When monoclinic Cu₂GeS₃ (-2% biaxial strain in the (100) plane) is calculated with PBEsol (remark: doubtful: the gap is so narrow that the bands may be inverted), the average electron effective mass is 0.08 m0.
When Sc₄AsTeSe₃ in P1̄, #2 (P-1 order with 39% unlike pairs) is calculated with r2SCAN+SOC (remark: doubtful: it includes the strain energy of another functional's geometry), the heat of formation is -1.7 eV per atom.
We ran PBEsol on PtPd₃Ge₄ in Pm, #6 and found that its electronic density of states near the Fermi level (within about 0.2 eV) is 0.257 states/eV per atom.
We ran PBEsol+DMFT on CrAs₂ in Pnn2, #34 (at 5 GPa) and found that its largest paramagnetic-state d-shell local moment at long times is 2.473 μ_B and its highest instantaneous on-site magnetic moment of the d electrons is 2.881 μ_B.
When Nb2WReS8 in Pmm2 is calculated with rVV10, the V/N is 19 Å³ per atom.
When RuIn3 in P42/mnm is calculated with r2SCAN, the V/N is 23 Å³ per atom.
When WSn2S4Se2 in P3m1 is calculated with HSE06+D3(BJ) (remark: doubtful: the gap is so narrow that the bands may be crossed or inverted), the theoretical energy band gap is 0.1 eV.
When PbSnMgSe₃ in P2₁/m, #11 is calculated with SOGGA (remark: doubtful), the average electron effective mass is 0.17 m0.
We ran r2SCAN on Y₂NiO₄ in I4/mmm, #139 and found that its average electron effective mass is 0.54 m0.
When Cu3Mg in Pm-3m is calculated with optB86b-vdW, the bulk modulus is 105 GPa.
We ran LDA on Ti₄Mo₃ in C2/m, #12 (+3% biaxial strain in the (100) plane) (remark: doubtful: the average over energy may be far from the value at the Fermi level itself, and can even change the other way) and found that its electronic density of states near the Fermi level (within about 0.2 eV) is 1.375 states/eV per atom.
We ran r2SCAN+SOC on pyrochlore La₂Zr₂O₇ (+1.2% biaxial strain in the (111) plane) (remark: doubtful) and found that its hole conductivity effective mass (directional harmonic mean) is 0.842 m0.
When Zr₂TaMoGe₂ in Pmc2₁, #26 is calculated with PET-OMat-S (machine-learned potential), the Voigt–Reuss–Hill shear modulus is 94.46 GPa, the polycrystalline Young's modulus (Hill) is 236.0 GPa, the VRH Poisson's ratio is 0.249, the aggregate compressional wave velocity V_P is 5.536 km/s, the transverse elastic wave velocity in the polycrystal is 3.199 km/s and the Debye temperature Θ_D from the average sound velocity is 402.5 K.
We ran PET-OMAD-S (machine-learned potential) on Nb₄IrRhAl₆ in P3̄m1, #164 and found that its heat of formation is -0.6 eV per atom.
When C17H15NO4 in P1 (-2% biaxial strain in the (001) plane) is calculated with r2SCAN+D3(BJ) (remark: doubtful), the hole conductivity effective mass (directional harmonic mean) is 5.231 m0.
When L12 PtNi₃ (-1% biaxial strain in the (111) plane) is calculated with MACE-MPA-0 (machine-learned potential), the E_strain is 3.360 meV/atom and the ⟨σ_∥⟩ (tension positive) is -4.515 GPa.